Computed values

When an aluminum dopant on a tin site (Al_Sn) in rutile tin dioxide in P4₂/mnm, #136 (charge +1, spin 1, about C1 symmetry, nucleus: Sn with 6 O at 2.03 to 2.23 Å, 2.23 Å from the atom with the most spin) is calculated with HSE06 hybrid DFT (remark: the isotropic part lacks core polarization), the principal ¹¹⁹Sn hyperfine coupling constant of smallest magnitude is 46.3 MHz, the ¹¹⁹Sn hyperfine A-tensor eigenvalue with the second-largest absolute value is 48.7 MHz and the tin-119 hyperfine tensor eigenvalue with the largest absolute value is 56.1 MHz.

When the aqueous cleavage of the Si-N bond of Si(OH)2-NH in the ring Si(OH)2NH(SiH2NH)2 (a cluster model of silicon nitride) by water (in neat water with 3 additional explicit waters, direct route without adduct formation) is calculated with LC-ωPBE-D3(BJ)/SMD//B3LYP-D4 (remark: this method missed its lab check), the ΔG(separated reactants → reactant complex) at 25 °C is 10.7 kJ/mol, the transition-state free energy at 25 °C for silicon–oxygen bond formation, silicon–nitrogen bond cleavage and 3 hydrogen transfers, referenced to infinitely separated reactants is 94.7 kJ/mol and the G_rel of the product complex (25 °C, reference: infinitely separated reactants) is -20.4 kJ/mol.

We ran r2SCAN+rVV10 on the reaction [C11H19O2]* + Ru(tmm)(CO)3 → [C11H19O2]Ru(tmm)(CO)2* + CO (Ru(tmm)(CO)3 = tricarbonyl(trimethylenemethane)ruthenium) at a full inhibitor layer of 2,2,6,6-tetramethyl-3,5-heptanedione (enol) (bound by Hthd + OH* → C11H19O2* + H2O; 1.4 per nm²) on a-SiO₂ (4.1 OH/nm²) (1.45 nm² supercell) (remark: not checked against measurements; one patch of a glass that a learned potential made; the reference layer relaxed to a lower form; the slab has a lower form) and found that its adsorbed-product state energy with respect to the isolated reactants is 1.43 eV and its reaction energy between isolated reactants and isolated products is 1.43 eV.

We ran r2SCAN meta-GGA on F-43m SiGe containing 8.7×10²⁰ cm⁻³ of Sn_Ge defects (3.7% of Ge sites) (neutral dopants arranged periodically in an ordered alloy, fixed undoped r2SCAN cell, without spin-orbit interaction) (remark: the same calculation in HSE06 missed its lab check) and found that its calculated bandgap shift upon doping, measured between the host-like band edges is -0.033 eV.